{"compound": "ordered In0.75Al0.25Sb", "space_group": "I-42m, no. 121", "method": "r²SCAN+rVV10", "m_e* [m₀]": 0.04}
{"compound": "F8 Pt1 Rb2", "space_group": "C2/m, no. 12", "method": "r²SCAN shifted to the HSE06 gap", "long-wavelength refractive index": 1.57, "optical permittivity ε_opt": 2.47, "RI at 589 nm": 1.67, "static electronic birefringence": 0.141, "birefringence value (Δn) at λ = 589 nm": 0.246, "direct absorption onset at α = 1 μm⁻¹ [eV]": 1.66}
{"compound": "C1 Cs1 N1 S1", "space_group": "Pnma, no. 62", "method": "r²SCAN+rVV10", "average net Bader charge per Cs atom [e]": 0.87, "average net Bader charge per C atom [e]": 0.48, "average net Bader charge per N atom [e]": -1.43, "average net Bader charge per S atom [e]": 0.09}
{"compound": "Cl7 Mn2 Na2", "space_group": "C2/m, no. 12", "method": "r²SCAN+U+rVV10 shifted to the HSE06 gap", "long-wavelength refractive index": 2.22, "optical permittivity ε_opt": 4.93, "RI at 589 nm": 1.17, "static electronic birefringence": 1.199, "birefringence value (Δn) at λ = 589 nm": 1.400, "direct absorption onset at α = 1 μm⁻¹ [eV]": 1.22}
{"compound": "Ba4 O12 Os3 Zr1", "space_group": "R-3m, no. 166", "method": "DFT (r2SCAN)", "energy offset ΔE to the next same-spin valence band [eV]": 0.03}
{"compound": "YCuBi2", "space_group": "P4/nmm", "method": "r²SCAN+rVV10", "ε″ (interband, 0.5 eV)": 50, "ε″ (interband, 0.75 eV)": 23, "ε″ (interband, 1 eV)": 19, "ε″ (interband, 1.25 eV)": 17, "ε″ (interband, 1.5 eV)": 21, "ε″ (interband, 2 eV)": 21}
{"compound": "Hf2 K3 Na1 O6", "space_group": "C2/m, no. 12", "method": "DFT (r2SCAN)", "occupation n_3p per K atom": 6.0, "normalized first moment of the occupied K 3p projected density of states about the VBM [eV]": -12.14, "occupation n_5d per Hf atom": 1.7, "normalized first moment of the occupied Hf 5d projected density of states about the VBM [eV]": -2.35, "occupation n_2p per O atom": 5.1, "normalized first moment of the occupied O 2p projected density of states about the VBM [eV]": -1.36}
{"compound": "Ca3 Mg1 P1", "space_group": "P2_1/m, no. 11", "method": "r²SCAN+rVV10", "magnetization M [μB per atom]": 0.08}
{"compound": "Ca4 Cu3 Pt1", "space_group": "Pmm2, no. 25", "method": "DFT (r2SCAN)", "lightness in the CIE L*a*b* color space": 80, "a*": -2, "b* (CIELAB color)": 7, "C* (CIELAB color)": 7}
{"compound": "Cs3 K1 O8 Te2", "space_group": "P-3m1, no. 164", "method": "r²SCAN+SOC", "r²SCAN energy gap with spin-orbit interaction [eV]": 3.72}
{"compound": "Br6 Ni1 Tl2", "space_group": "Fm-3m, no. 225", "method": "hybrid DFT (HSE06)", "calculated energy gap for one spin direction [eV]": 1.68}
{"compound": "Ag8 Cu1", "space_group": "P-31m, no. 162", "method": "DFT (r2SCAN)", "enthalpy of formation [eV per atom]": 0.05}
{"compound": "Ba8P5I", "space_group": "I-4", "method": "r²SCAN+rVV10", "mean Bader basin volume V_Bader of Ba [Å³]": 28.7, "mean Bader basin volume V_Bader of P [Å³]": 40.8, "mean Bader basin volume V_Bader of I [Å³]": 45.1}
{"compound": "In2 Mn1 Pd9", "space_group": "P4/mmm, no. 123", "method": "DFT (r2SCAN)", "g(E_F) [per eV per atom]": 0.66}
{"compound": "ZnAu2O4", "space_group": "I41/amd", "method": "DFT (r2SCAN)", "enthalpy of formation [eV per atom]": -0.52}
{"compound": "Cd1 Ge1 Hf1 O5", "space_group": "C2/c, no. 15", "method": "DFT (r2SCAN)", "electron density-of-states effective mass [m₀]": 0.38, "N_c at 300 K [cm⁻³]": 6e+18, "energy distance from the lowest conduction band to the next [eV]": 2.15, "valence-band hole effective mass [m₀]": 4.2, "valence band DOS mass [m₀]": 10, "effective density of states in the valence band at 300 K [cm⁻³]": 8.2e+20}
{"compound": "C4HCl2NO2", "space_group": "P2_1/c, no. 14", "method": "r²SCAN+rVV10", "mean Bader basin volume V_Bader of C [Å³]": 7.1, "mean Bader basin volume V_Bader of H [Å³]": 2.3, "mean Bader basin volume V_Bader of O [Å³]": 18.3, "mean Bader basin volume V_Bader of N [Å³]": 14.5, "mean Bader basin volume V_Bader of Cl [Å³]": 28.5}
{"compound": "Al8 Ir2 Zn1", "space_group": "C2/m, no. 12", "method": "DFT (r2SCAN)", "mean Bader basin volume V_Bader of Ir [Å³]": 38.9, "mean Bader basin volume V_Bader of Zn [Å³]": 20.1, "mean Bader basin volume V_Bader of Al [Å³]": 8.5}
{"compound": "Pr6Fe13Zn", "space_group": "I4/mcm", "method": "DFT (r2SCAN)", "average net Bader charge per Pr atom [e]": 0.95, "average net Bader charge per Fe atom [e]": -0.31, "average net Bader charge per Zn atom [e]": -1.61}
{"compound": "Ag4 La3 O2 P4", "space_group": "I4/mmm, no. 139", "method": "DFT (r2SCAN)", "mean Bader basin volume V_Bader of La [Å³]": 20.4, "mean Bader basin volume V_Bader of Ag [Å³]": 18.4, "mean Bader basin volume V_Bader of P [Å³]": 21.9, "mean Bader basin volume V_Bader of O [Å³]": 13.5}
{"compound": "C5H6ClCrNO3", "space_group": "Cc, no. 9", "method": "r²SCAN+rVV10 shifted to the HSE06 gap", "long-wavelength refractive index": 1.85, "optical permittivity ε_opt": 3.42, "RI at 589 nm": 1.91, "static electronic birefringence": 0.238, "birefringence value (Δn) at λ = 589 nm": 0.257, "Abbe number": 19}
{"compound": "In1 Pd1 Sc2", "space_group": "P4/mmm, no. 123", "method": "DFT (r2SCAN)", "σ_abs/V for a small spherical nanoparticle in water at λ = 400–700 nm [μm²/μm³]": 20, "σ_abs/V for a small spherical nanoparticle in water at λ = 700–1350 nm [μm²/μm³]": 7.3}
{"compound": "Fe1 Hf5 Mn4", "space_group": "P4/mmm, no. 123", "method": "DFT (r2SCAN)", "maximum sphere-projected spin moment [Bohr magnetons]": 3.00}
{"compound": "P1 Zn1 Zr4", "space_group": "P4/mcc, no. 124", "method": "DFT (r2SCAN)", "calculated band gap [eV]": 0.00}